DFT results

| Formula | Symmetry | Case | Method | Remark | Result |
|---|---|---|---|---|---|
| InAl₂ intermetallic | No. 164 | (0001) biaxial strain, ε = -2% | vdW-DF-cx | - | density of states N(E) averaged over approximately E_F ± 0.2 eV 0.411 states/eV per atom; Fermi velocity averaged over the Fermi surface 12.82 10⁵ m/s |
| NiAg₆ intermetallic | No. 139 | - | MACE-MPA-0 (machine-learned potential) | - | compression modulus 89 GPa |
| As₂Ga₂InP | No. 156 | - | N12-SX | - | computed band gap 1.1 eV |
| O₆Se₂Zr | No. 164 | - | rev-vdW-DF2 | - | computed band gap 3.9 eV |
| K2Au | P6/mmm | on the lattice of K2Cu | PET-OMAD-S (machine-learned potential) | - | C11 17.91 GPa; C12 18.86 GPa; C13 2.81 GPa; C33 28.41 GPa; C44 7.67 GPa |
| C15 Cr₂Ti | - | +1.2% uniaxial deformation along [111] | r2SCAN meta-GGA | doubtful: the k-mesh, or the interpolation on it, may be too coarse | density of states N(E) averaged over approximately E_F ± 0.2 eV 0.500 states/eV per atom |
| zirconium platinum silicide ZrPt₂Si₂ | No. 139 | - | DFT (PBEsol) | - | formation enthalpy -0.9 eV per atom |
| AuCu₃Sn₄ intermetallic | No. 12 | (100) biaxial strain, ε = -2.4% | DFT-LDA | - | computed band gap 0.0 eV |
| BaClPPb | No. 160 | - | PET-MAD-S 1.6 (machine-learned potential) | - | C44 8.08 GPa; polycrystalline Poisson's ratio ν (Hill average) 0.248; polycrystalline longitudinal sound velocity 2.526 km/s; polycrystalline transverse sound velocity 1.463 km/s; Debye temperature derived from elastic moduli 150.8 K |
| IrCo6Pt | P-6m2 | - | r2SCAN+rVV10 | - | total magnetic moment per atom 1.6 μ_B/atom |
| Ge₄SSnTe₄ | No. 166 | under 2 GPa | BEEF-vdW | - | computed smallest direct gap 0.163 eV |
| C₄H₂N₂O₄ | No. 14 | under 1.5 GPa | r2SCAN+D3(BJ) | - | distance from C to its farthest first-shell neighbor 1.527 Å; volume change -5.241 % |
| calcium manganese oxide Ca₂MnO₃ | No. 71 | - | r2SCAN meta-GGA | - | volume 13 Å³ per atom |
| Pt₈Cu intermetallic | No. 139 | - | EAM (force field) | - | volume 15 Å³ per atom |
| Ge₅Se₁₂Sn | No. 5 | +1% uniaxial deformation along [100] | r2SCAN meta-GGA | - | lattice parameter along the a axis 12.57 Å; cell length b 7.341 Å; c-axis length 13.64 Å; D_calc 4.242 g/cm3; mean distance to the closest neighbouring atom 2.379 Å; d_min(Sn–first shell) 2.551 Å |
| zirconium tantalum molybdenum carbide ZrTa₂Mo₂C₅ | No. 12 | - | r2SCAN meta-GGA | - | density of states N(E) averaged over approximately E_F ± 0.2 eV 0.220 states/eV per atom |
| Y2AsSb | R-3m | - | GAM | - | density of states N(E) averaged over approximately E_F ± 0.2 eV 0.180 states/eV per atom; Fermi velocity averaged over the Fermi surface 6.886 10⁵ m/s |
| C₂₄H₁₅F₆O₈SbS₈ | No. 2 | - | SevenNet-l3i5+D3(BJ) (machine-learned potential) | - | volume 12 Å³ per atom |
| TiV₂Mn intermetallic | No. 225 | keeping the TiV₂Mo lattice | r2SCAN+SOC | doubtful: the run may have ended in a false, metastable or unconverged electronic or spin state | total magnetic moment per atom 0.3 μ_B/atom |
| barium scandium iron oxide BaSc₂FeO₆ | No. 148 | - | LAK | doubtful: it includes the strain energy of another functional's geometry | formation enthalpy -2.8 eV per atom |
| Ag₉Cu intermetallic | No. 12 | under 8 GPa | r2SCAN meta-GGA | - | distance from Cu to its farthest first-shell neighbor 2.856 Å; volume change -6.065 % |
| Cd₄S₂SeTe | No. 156 | -3% axial strain along [0001] at fixed cross-section | DFT (PBEsol) | without LO-TO splitting | top zone-centre optical mode 295 cm-1 |
| indium gallium arsenide In₂Ga₃As₅ | No. 8 | - | r2SCAN meta-GGA | - | harmonic average of the effective mass of holes over crystal directions 0.073 m₀ |
| Co2AgCu | Cm | - | DFT (PBEsol) | - | total magnetic moment per atom 0.8 μ_B/atom |